Simulation summary

monoclinic In$_3$Al$_2$GaP$_3$As$_3$ [#8], uniaxial strain ε = -1% along [001] | GLLB-SC | conduction-band effective mass 0.11 m₀
triclinic PbGeSeS$_3$ [#1], using the SnGeSeS$_3$ cell parameters | GGA-PBEsol | conduction-band effective mass 0.20 m₀
Cs2LiSbI6 [Fm-3m, #225], (001)-plane biaxial strain: +0.75% | PBE+D4 | conduction-band effective mass 0.33 m₀
SnSi2CO8 [P-4m2] | GGA-PBEsol | conduction-band effective mass 0.76 m₀